DFT results

Task: estimate the r²SCAN+rVV10//rev-vdW-DF2 result for the formation of N(CH3)2* and NH2* from (CH3)2NNH2* on molybdenum (110) precovered with PF3 at an areal density of 3.6 × 10¹⁴ cm⁻² (slab cell with a surface area of 1.12 nm²) (remark: the same calculation in rev-vdW-DF2 missed its lab check on clean surfaces' barriers; any barrier to entering the layer is left out).
Answer: transition-state energy relative to the gas-phase reactant -1.83 eV

Q: What does RPBE//rev-vdW-DF2 give for the reaction Ru(C2H5)Cp(CO)2* → RuCp(CO)2* + C2H5* on Ru(10-15) precovered with 4.1 C2H5 per nm² (slab cell with a surface area of 1.69 nm²) (remark: any barrier to entering the layer is left out)?
A: The transition-state energy relative to the gas-phase reactant is 1.80 eV.